DFT results

At the r2SCAN+U level, Na2Fe2GeO6 [P43] shows a formation enthalpy of -1.82 eV per atom.
At the r²SCAN level, GaTi4C3 MAX phase shows a formation enthalpy of -0.94 eV per atom.
According to r²SCAN, tetragonal WO3 [P4/nmm, No. 129] has a formation enthalpy of -2.30 eV per atom. In the lab, WO3 (α) shows a formation enthalpy of -842.9 kJ/mol (298 K).
At the r²SCAN level, 3C-SiC [F-43m] shows a formation enthalpy of -0.30 eV per atom. Experiment gives it a formation enthalpy of -62.7 kJ/mol (3C, 298 K).
At the r²SCAN level, Mn7C3 [Pnma, No. 62] shows a formation enthalpy of 0.01 eV per atom. In the lab, Mn7C3 (Pnma) shows a formation enthalpy of -26.5 kcal/mol (298 K).
According to r²SCAN, Ni6Co3Fe2Mn7 [P4/mmm, No. 123] has a formation enthalpy of -0.27 eV per atom.
According to r²SCAN, thortveitite-type In2Ge2O7 has a formation enthalpy of -1.84 eV per atom.
At the r²SCAN level, Hf2BiYO8 [Fmm2, No. 42] shows a formation enthalpy of -2.96 eV per atom.
According to r²SCAN, NbTiNH [P3m1, No. 156] has a formation enthalpy of -1.05 eV per atom.
At the r²SCAN level, BeGeN2 [Pna21] shows a formation enthalpy of -0.75 eV per atom.
At the r²SCAN level, Tc2LuSiC [Immm, No. 71] shows a formation enthalpy of -0.45 eV per atom.
At the r²SCAN level, AlGaZn2BeIr5 [P4mm, No. 99] shows a formation enthalpy of -0.53 eV per atom.